First-principles data

Q: What does GW (G0W0 from r2SCAN) give for SrCaMgAsP (space group Cmc21)?
A: The calculated electronic band gap is 2.25 eV.